First-principles data

## WTe2 (tungsten ditelluride), 2D sheet
DFT (PBE) results
ionization energy: 4.64 eV

## Bi2Se2Te, sheet
HSEsol results
ionization energy: 6.37 eV

## ordered Bi2S0.5SeTe1.5, 2D sheet
revPBE+D3(BJ) results
remark: doubtful
ionization energy: 5.47 eV

## WMoSe3Te, sheet, -0.75% uniaxial strain along a shortest lattice vector
DFT (PBEsol) results
remark: doubtful
ionization energy: 5.31 eV

## ordered GeSe0.5Te0.5, 2D sheet, in-plane ε_xx = ε_yy = +1%
HSE06@PBE results
ionization energy: 4.49 eV

## InTaS2Se2, sheet
HSE03 results
remark: doubtful
ionization energy: 6.02 eV

## Bi2InSbTe6, 2D sheet, in-plane ε_xx = ε_yy = +1%
DFT (PBE) results
remark: doubtful
ionization energy: 5.20 eV

## Hg2ClBr3, sheet
HSE06 hybrid DFT results
ionization energy: 8.09 eV

## BP (boron phosphide), 2D sheet
HSE06 hybrid DFT results
ionization energy: 5.40 eV

## ordered GaSe0.5S0.5, 2D sheet, in-plane ε_xx = ε_yy = +1%
HSE03 results
remark: doubtful
ionization energy: 6.56 eV

## Bi2Te3 (bismuth telluride), 2D sheet
HSE06@PBE results
ionization energy: 5.68 eV

## ordered In0.5Ga0.5Se, 2D sheet, in-plane ε_xx = ε_yy = +0.75%
DFT (PBE) results
remark: doubtful
ionization energy: 5.93 eV

## ordered In0.5Ga0.5S0.5Se0.5, 2D sheet, in-plane ε_xx = ε_yy = -0.5%
r2SCAN meta-GGA results
remark: doubtful
ionization energy: 6.04 eV

## CaHI (calcium hydride iodide), 2D sheet, lattice parameters set to CaHBr values
r2SCAN+D3(BJ)-ATM+SOC results
ionization energy: 6.28 eV

## ordered WS1.5Se0.5, 2D sheet, in-plane uniaxial ε = +1%, ⊥ shortest lattice translation
optB88-vdW results
remark: doubtful
ionization energy: 5.56 eV

## CsF (cesium fluoride), 2D sheet
r2SCAN meta-GGA results
ionization energy: 5.43 eV

## SnBiSbTe4, 2D sheet, in-plane uniaxial ε = +1%, ⊥ shortest lattice translation
LAK results
remark: doubtful
ionization energy: 5.04 eV

## ordered InTe0.25S0.75, 2D sheet, in-plane ε_xx = ε_yy = +1%
HSEsol results
remark: doubtful
ionization energy: 6.13 eV

## Bi5SbSeTe8, 2D sheet
DFT (PBEsol) results
ionization energy: 5.28 eV

## GeS (germanium monosulfide), 2D sheet
DFT (PBEsol) results
ionization energy: 4.42 eV

## Ge2PBr, 2D sheet, uniaxial strain of -1.2% parallel to the shortest primitive vector
DFT (PBE) results
ionization energy: 5.49 eV

## InSe, sheet
DFT (PBE) results
ionization energy: 5.95 eV

## As, sheet
HSE06 hybrid DFT results
ionization energy: 5.00 eV

## ordered Hf0.5Zr0.5Si0.5Ge0.5Te4, 2D sheet
HSE06@PBE results
ionization energy: 5.01 eV